LDA predicts that Mg₂HgSn [Fm-3m, #225] has a bulk modulus of 54 GPa.
PBEsol predicts that CsLuSTe [R3m, #160] has a bulk modulus of 38 GPa.
PBEsol predicts that SnGeSi₆ [P-42m, #111] has a bulk modulus of 81 GPa.
PET-OMat-S (machine-learned potential) gives WCuIrRh [I-4m2] a bulk modulus of 267 GPa.
PBEsol predicts that Au₂Al₂Se₃S [P1, #1] has a bulk modulus of 69 GPa.
PBEsol predicts that W6RhNi [Pm-3] has a bulk modulus of 307 GPa.
MACE-MPA-0 (machine-learned potential) gives RbK₃Na₄S₄ [I4mm, #107] a bulk modulus of 25 GPa.
PBEsol predicts that Y₃LuGa₂B₂ [Cm, #8] has a bulk modulus of 87 GPa.
PET-MAD-S 1.6 (machine-learned potential) gives K2PtF6 [Fm-3m] a bulk modulus of 23 GPa.
PBEsol gives NbWSi [Fmmm, #69] a bulk modulus of 246 GPa.
PET-MAD-S 1.6 (machine-learned potential) gives NbVN₂ [Pmm2, #25] (periodic 1/1 multilayer) a bulk modulus of 273 GPa.
vdW-DF2 gives MgCuAl [Imma] a bulk modulus of 70 GPa.
SevenNet-0 (machine-learned potential) predicts that ZnIn2S2Se2 [C2] has a bulk modulus of 29 GPa.
HISS gives NaFe2IO6 [R3] a bulk modulus of 78 GPa.
PBEsol gives AuCu5Al2 [I4/mmm] a bulk modulus of 154 GPa.
PBEsol gives In₆N₂AsPSb₂ [Cm, #8] a bulk modulus of 60 GPa.
PET-MAD-S 1.6+D3(BJ) (machine-learned potential) predicts that MgCdZn₂O₄ [P-42m, #111] has a bulk modulus of 132 GPa.
PBEsol predicts that SrCuSbF [P4/nmm, #129] has a bulk modulus of 60 GPa.
HSE06 gives Ba2PtAgN [P4/mmm] a bulk modulus of 58 GPa.
PET-OMat-S (machine-learned potential) gives Ag₂GeSSe₂ [Cmc2₁, #36] a bulk modulus of 44 GPa.
PBEsol predicts that Ti2As3S [P4mm] has a bulk modulus of 122 GPa.
PBEsol predicts that Hf₂VTiN₄ [Pmm2, #25] has a bulk modulus of 270 GPa.
SevenNet-l3i5 (machine-learned potential) gives Zr₂CSb [P6₃/mmc, #194] a bulk modulus of 137 GPa.
PBEsol gives Sc₂TaZn₆ [P6/mmm, #191] a bulk modulus of 110 GPa.
MACE-MPA-0 (machine-learned potential) gives V₂Ta₃ [R-3m, #166] a bulk modulus of 180 GPa.
PBEsol predicts that Hg₃Zn₄Se₇ [R3, #146] has a bulk modulus of 58 GPa.
PET-MAD-S 1.6 (machine-learned potential) predicts that BaWF6 [Fm-3m] has a bulk modulus of 49 GPa.
PBEsol predicts that W₂Cr₃Mo [Amm2, #38] has a bulk modulus of 289 GPa.
PET-OMAD-S (machine-learned potential) gives Hf3CN2 [I4/mmm] a bulk modulus of 252 GPa.
PBEsol gives Y3ScO [Pm-3m] a bulk modulus of 72 GPa.
PBEsol gives FrPtH₂ [Cmcm, #63] a bulk modulus of 20 GPa.
PBEsol predicts that Zn₂SnSiAs₄ [I-42m, #121] has a bulk modulus of 68 GPa.